Simulation summary

With GGA-PBEsol, we obtain for SnCdGe2N4 in Cm (remark: doubtful: the gap is so narrow that the bands may be inverted) a direction-averaged hole mass mh (harmonic mean) of 0.748 mₑ.

With vdW-DF2, we obtain for GeSi2O6 in C2 ((001) biaxial strain, ε∥ = -4.5%, ε⊥ = 0) (remark: doubtful) a direction-averaged hole mass mh (harmonic mean) of 2.551 mₑ.

Calculations on WMo3S8 in P-6m2 (+0.5% biaxial strain in the (0001) plane) with optB88-vdW yield a direction-averaged hole mass mh (harmonic mean) of 0.702 mₑ.

Calculations on ordered Si0.5Ge0.5 in C2/c (under an applied pressure of 0.5 GPa) with GGA-PBE yield a direction-averaged hole mass mh (harmonic mean) of 0.141 mₑ.

Calculations on Zr2HfO6 in P-3m1 with AM05 yield a direction-averaged hole mass mh (harmonic mean) of 0.708 mₑ.

With GGA-PBEsol, we obtain for ordered In0.5Al0.5Sb in R3m (-0.75% equibiaxial strain in (0001)) a direction-averaged hole mass mh (harmonic mean) of 0.079 mₑ, a strain energy per atom of 1.148 meV/atom and an average in-plane stress (σxx + σyy)/2 (tensile > 0) of -0.772 GPa.

Calculations on YAlO3 in I4/mcm with PBEsol+D3(BJ)-ATM (remark: doubtful) yield a direction-averaged hole mass mh (harmonic mean) of 0.969 mₑ.

With GGA-PBEsol, we obtain for ordered AlP0.5As0.5 in R3m a direction-averaged hole mass mh (harmonic mean) of 0.278 mₑ.

With RPBE, we obtain for Na2LiS3 in Amm2 (+1% equibiaxial strain in (001)) a direction-averaged hole mass mh (harmonic mean) of 0.932 mₑ.

Calculations on HgZn7SeTe7 in Pm with r²SCAN yield a direction-averaged hole mass mh (harmonic mean) of 0.270 mₑ.

With GGA-PBE, we obtain for ordered Ge0.5Si0.5O2 in Pmn2_1 (+0.8% equibiaxial strain in (001)) a direction-averaged hole mass mh (harmonic mean) of 1.354 mₑ.

Calculations on ordered In0.8Al0.2P in Imm2 (under an applied pressure of 6 GPa) with GGA-PBEsol yield a direction-averaged hole mass mh (harmonic mean) of 0.208 mₑ.

With GGA-PBE, we obtain for orthorhombic ZnGeN2 a direction-averaged hole mass mh (harmonic mean) of 0.473 mₑ.

With GFN1-xTB (tight binding), we obtain for ordered W0.75Mo0.25Se2 in Pmm2 a direction-averaged hole mass mh (harmonic mean) of 0.761 mₑ.

Calculations on GeSi2N4 in P2_1/m (-0.5% equibiaxial strain in (010)) with GGA-PBEsol yield a direction-averaged hole mass mh (harmonic mean) of 1.091 mₑ.

Calculations on jadeite (NaAlSi2O6) ((001) biaxial strain, ε∥ = +1.5%, ε⊥ = 0) with GGA-PBE yield a direction-averaged hole mass mh (harmonic mean) of 2.614 mₑ, a strain energy per atom of 3.664 meV/atom and an average in-plane stress (σxx + σyy)/2 (tensile > 0) of 3.986 GPa.

Calculations on ordered Zr0.5Ti0.5O2 in I-4m2 (+2% equibiaxial strain in (001)) with PBEsol+D3(BJ)-ATM yield a direction-averaged hole mass mh (harmonic mean) of 2.195 mₑ, a strain energy per atom of 8.468 meV/atom and an average in-plane stress (σxx + σyy)/2 (tensile > 0) of 5.417 GPa.

Calculations on ordered Sc0.875In0.125N in C2/m with GGA-PBE yield a direction-averaged hole mass mh (harmonic mean) of 0.376 mₑ.

With DFT-LDA, we obtain for β-Si3N4 in P63/m (+1% biaxial strain in the (11-20) plane) a direction-averaged hole mass mh (harmonic mean) of 0.971 mₑ.

Calculations on MgCd2S3 in Pmn21 with DFT-LDA yield a direction-averaged hole mass mh (harmonic mean) of 0.580 mₑ.

Calculations on LuGa2AlS6 in R3 with revPBE+D3(BJ) yield a direction-averaged hole mass mh (harmonic mean) of 1.232 mₑ.

Calculations on Sn3GeSi2N8 in Pm (+3% equibiaxial strain in (001)) with GGA-PBEsol (remark: doubtful) yield a direction-averaged hole mass mh (harmonic mean) of 1.462 mₑ.

Calculations on Ga5AlP2As4 in R3 with GGA-PBEsol yield a direction-averaged hole mass mh (harmonic mean) of 0.178 mₑ.

Calculations on Rb2CsScF6 in I4/m with DFT-LDA (remark: doubtful) yield a direction-averaged hole mass mh (harmonic mean) of 2.664 mₑ.

With r²SCAN+D3(BJ)-ATM, we obtain for tetragonal perovskite KNbO3 (-2.25% uniaxial strain parallel to [110]) (remark: doubtful) a direction-averaged hole mass mh (harmonic mean) of 1.478 mₑ.

With PBE+D3(BJ), we obtain for W2Mo2S5Se3 in Cm (+6.75% shear strain between [001] and [010]) a direction-averaged hole mass mh (harmonic mean) of 0.756 mₑ, a strain energy per atom of 22.51 meV/atom and a shear component of the stress tensor of 5.790 GPa.

Calculations on InGa3Al2P6 in Cm (+2.4% equibiaxial strain in (100)) with GGA-PBE yield a direction-averaged hole mass mh (harmonic mean) of 0.241 mₑ, a strain energy per atom of 12.38 meV/atom and an average in-plane stress (σxx + σyy)/2 (tensile > 0) of 3.727 GPa.

Calculations on ZrBr4 in P2/c with r²SCAN+D3(BJ) (remark: doubtful) yield a direction-averaged hole mass mh (harmonic mean) of 1.275 mₑ.

With rVV10, we obtain for In3GaSe3S in P3m1 (-1% equibiaxial strain in (0001)) (remark: doubtful: the gap is so narrow that the bands may be inverted) a direction-averaged hole mass mh (harmonic mean) of 0.093 mₑ.

With GGA-PBEsol, we obtain for Mg5ZnO6 in P31m (+1.5% [11-20]/[0001] shear strain) a direction-averaged hole mass mh (harmonic mean) of 1.015 mₑ.

When unstrained CrSi2 (C40, P6222) is measured, the hole mass is 5 m_e (density-of-states, approximate). With DFT-LDA, we obtain for hexagonal CrSi2 (-1.2% uniaxial strain parallel to [0001]) a direction-averaged hole mass mh (harmonic mean) of 1.013 mₑ, a strain energy per atom of 2.119 meV/atom and a uniaxial stress (tension positive) of -4.946 GPa.

Calculations on Ga2S3 in R-3c with GGA-PBE yield a direction-averaged hole mass mh (harmonic mean) of 0.568 mₑ.